Within r2SCAN, Sn substituting for Al in Ce3AlC [Pm-3m] (1 in 8) is found to have a density of states within about 0.4 eV of the Fermi level of 1.357 states/eV per atom, a spin polarisation near the Fermi level of 56.22 %, a net spin moment of the cell of 20.45 μB and a largest spin moment on one atom of 0.707 μB.
The (100) surface of Ba3In2Ge2 [Immm] (11.2 Å film) was studied in r²SCAN+SOC (remark: doubtful: it includes the strain energy of another functional's geometry), where its surface energy equals 0.74 J/m2.
Mg₃PtAu₂ [No. 123] was studied in r²SCAN+SOC (remark: doubtful: it includes the strain energy of another functional's geometry), where its formation energy equals -0.69 eV/atom.
TaNi [No. 123] was studied in r2SCAN, where its lattice constant a equals 2.737 Å and its lattice constant c equals 3.744 Å.
The (001) surface of Y3Te2S2 [C2/m] (14.4 Å film) was studied in PBEsol, where its surface energy equals 0.40 J/m2.
Within GAM, MgY₂Zn₂Cd₂ [No. 12] is found to have a formation energy of -0.12 eV/atom.
Within HSE06, a (0 1 0) slab of Sc₆SiSe₃S₂ [No. 12] (11.2-Å-thick slab) (remark: doubtful: it includes the strain energy of another functional's geometry) is found to have a surface energy of 0.98 J/m2.
Gold on the palladium site (Au_Pd) (site 1 of 3) in La₂Pd₄As₃P [No. 115] (1 of 16 replaced) was studied in r²SCAN+SOC, where its density of states within about 0.4 eV of the Fermi level equals 0.348 states/eV per atom.
A neutral Ti-on-Pd antisite (site 1 of 4) in Mg2TiPd9 [P4/mmm] (48-atom cell, from the pure elements) was studied in r2SCAN (remark: doubtful), where its formation energy equals -0.78 eV.
Within PBEsol, Pb substituting for Ga (next to 3 As and 1 P) in InGa3PAs3 [Pmm2] (1 in 12) is found to have a substitution energy of 1.69 eV.
YZrN₂ [No. 123] was studied in PBEsol, where its calculated band gap equals 0.00 eV.
VCu₂ [No. 191] was studied in HSE06, where its calculated band gap equals 0.00 eV.
Within r²SCAN+SOC, Hf substituting for Mn in Heusler Co2MnGa [Fm-3m] (25% Hf) is found to have a density of states within about 0.4 eV of the Fermi level of 0.662 states/eV per atom, a net spin moment of the cell of 14.15 μB, a largest spin moment on one atom of 3.197 μB and a largest orbital moment on one atom, in size of 0.017 μB.
In5Ga3Te2Se4S2 [Pm] was studied in r²SCAN+D3(BJ), where its hole mass (harmonic mean over directions) equals 0.271 m_e and its energy of mixing from Ga4TeSe2S and In4TeSe2S in the P2/m structure equals 13.18 meV/atom.
A neutral gallium vacancy (V_Ga) (4-fold site) in Ca₂ZnGa₃Al₄ [No. 115] (cell size N_atoms = 30) was studied in vdW-DF2, where its density of states within about 0.4 eV of the Fermi level equals 0.324 states/eV per atom.
A nanosheet of FeNiSe₄ [No. 12] (2-layer) was studied in r²SCAN+rVV10, where its net magnetic moment equals 0.28 μB/atom.
Within r²SCAN+D4, bismuth on the tellurium site (Bi_Te) in BeCu₂SiTe₄ [No. 121] (1 of 16 replaced) (remark: doubtful) is found to have a substitution energy of 1.24 eV.
Zinc on the gold site (Zn_Au) in Sc₃CoAu₂ [No. 123] (x_Zn = 25%) was studied in LDA (remark: doubtful), where its net spin moment of the cell equals 0.000 μB.
Within HSE12s, MgCd2Hg2Te5 [Imm2] is found to have a calculated smallest direct gap of 1.134 eV.
MnCoPt₆Pd₂Ni₂ [No. 6] was studied in MACE-MPA-0 (machine-learned potential), where its volume equals 14.5 Å³/atom.
A (1 0 1) slab of Sc₅CoAg₄ [No. 123] (9.6-Å-thick slab) was studied in BEEF-vdW (remark: doubtful: it includes the strain energy of another functional's geometry), where its surface energy equals 1.28 J/m2.
Within MACE-MPA-0 (machine-learned potential), La2GeI2 [R-3m] (remark: doubtful: it includes the strain energy of another functional's geometry) is found to have a formation energy of -1.40 eV/atom.
Within r2SCAN, a (11-20) slab of InMnGaF₆ [No. 149] (5.4-Å-thick slab) is found to have a largest spin moment on one atom of 4.308 μB.
Within r2SCAN, potassium on the calcium site (K_Ca) in alpha-calcium difluoride (x_K = 6.25%) is found to have a lattice constant a of 5.475 Å, a mean distance from the doped site to its 8 nearest neighbours of 2.562 Å and a change in volume per atom of 1.965 %.